monoclinic TaMoC (#12), helium at an interstitial site
functional: DFT-r2SCAN
binding energy of one added He atom: -4.45 eV
volume that one added He atom takes up: 5.7 Å³
change of the cell's net moment with one He atom added: 0.00 μB

orthorhombic PaSbO<sub>5</sub> (#64)
functional: DFT-r2SCAN
energy of formation: -2.61 eV/atom

LaAuZnP2 (Cm)
functional: DFT-r2SCAN
shear modulus: 23 GPa
Young's modulus: 64 GPa

triclinic Fe<sub>9</sub>Ti<sub>3</sub>O<sub>16</sub> (#2)
functional: r2SCAN+U
largest atomic moment: 3.75 μB
magnetisation: 0.08 T
lead of parallel spins over the best other order: -76 meV per magnetic atom

tetragonal LaFeNi<sub>8</sub>Ge<sub>4</sub> (#140)
functional: DFT-r2SCAN
net moment: 0.00 μB/atom

Al35MoN36 (P3m1)
functional: DFT-r2SCAN
remark: the magnetic order is undecided
largest atomic moment: 0.49 μB
magnetisation: 0.02 T
lead of parallel spins over the best other order: 0.0 meV per magnetic atom

rhombohedral Ba<sub>6</sub>Ca<sub>7</sub> (#166)
functional: DFT-r2SCAN
volume: 55.8 Å³/atom

orthorhombic Ni<sub>5</sub>Pt (#65)
functional: DFT-r2SCAN
bulk modulus: 220 GPa

tetragonal Ga<sub>3</sub>AlP<sub>4</sub> (#121), zinc substitutional on aluminum
functional: r2SCAN, against HSE06's band edges
defect's acceptor level, above the valence-band top: 0.17 eV
defect's deepest level, from the nearer band edge: 0.17 eV

cubic MgCu<sub>4</sub>In (#216), (210) face
functional: DFT-PBEsol
surface energy: 1.51 J/m2

Hf6C (P-31m), dilute Nb solute
functional: DFT-r2SCAN
heat of solution of Nb: 0.36 eV
heat of solution of Nb at saturation: 0.36 eV
change of volume by one atom of Nb: -4.0 Å³

rhombohedral Sc<sub>6</sub>NpO<sub>12</sub> (#148)
functional: DFT-r2SCAN
theoretical band gap: 2.22 eV

orthorhombic Ag<sub>2</sub>SnSeS<sub>2</sub> (#36), (100) face
functional: r2SCAN+rVV10
semilocal electron affinity: 4.94 eV
semilocal ionisation energy: 5.46 eV

cubic SnO<sub>2</sub> (#205)
functional: DFT-HSE06
energy of formation: -1.57 eV/atom
experiment: SnO2 (rutile, P42/mnm): formation enthalpy -138.8 kcal/mol

monoclinic CuMg<sub>17</sub>Zn<sub>9</sub>O<sub>27</sub> (#8), (111) face
functional: DFT-r2SCAN
surface energy: 1.68 J/m2

tetragonal SrSnO<sub>3</sub> (#140)
functional: DFT-r2SCAN
density: 6.37 g/cm³
energy above competing phases: 7 meV/atom
cohesive energy: 5.16 eV/atom
experiment: SrSnO3 (perovskite, Pnma): density 6.434 g/cm³ (from unit-cell volume)

orthorhombic ZrGe (#63)
functional: DFT-r2SCAN
theoretical band gap: 0.00 eV
experiment: ZrGe (Pnma): band gap 0 eV (metallic, no gap)

antiperovskite Co<sub>3</sub>CuN
functional: DFT-r2SCAN
net moment: 0.99 μB/atom

V3Zn (Cmmm)
functional: DFT-r2SCAN
bulk modulus: 123 GPa

antifluorite Na<sub>2</sub>O
functional: DFT-HSE06
theoretical band gap: 3.47 eV

Rb2CaWO2(PO4)2 (C2)
functional: DFT-r2SCAN
volume: 15.8 Å³/atom

tetragonal ThAl<sub>12</sub> (#139), (301) face
functional: DFT-r2SCAN
surface energy: 1.06 J/m2

tetragonal Ti<sub>5</sub>Si<sub>2</sub>Sb (#140), (103) face
functional: DFT-r2SCAN
surface energy: 1.98 J/m2

triclinic LaY<sub>7</sub>Cr<sub>8</sub>Te<sub>8</sub>O<sub>48</sub> (#2), (01-11) face
functional: r2SCAN+U
remark: may be polar
surface energy: 1.33 J/m2